Calculated properties

Within PBEsol, Mo4 Ru6 Sc5 in I4/mmm, #139 is found to have a formation enthalpy of -0.3 eV atom⁻¹.